## reduced-density amorphous InGaZnO₄ (ρ = 5.53 g cm⁻³), O atom (bonded to 1 In, 2 Ga and 1 Zn; 3.08 Å from the defect) at an O vacancy holding one H (charge +1; as H on metal; the missing O was bonded to 2 In, 1 Ga and 1 Zn; nearest metals Ga at 1.8 Å, In at 2.2 Å, In at 2.6 Å, Zn at 3.6 Å and Zn at 3.7 Å)
r2SCAN meta-GGA results
remark: not checked against measurements; a learned potential made the glass; includes a lasting rearrangement of the glass; without the cell's charged background, about 0.2 eV higher per unit of positive charge; with the core hole its sign may differ
initial-state O 1s core-level binding energy shift relative to the O average in the defect-free film: 0.07 eV
initial-state oxygen 1s core-electron binding energy minus that of the same atom without the defect: -0.11 eV